HSE gives SrB2S4 (Cccm) a calculated band gap of 3.49 eV.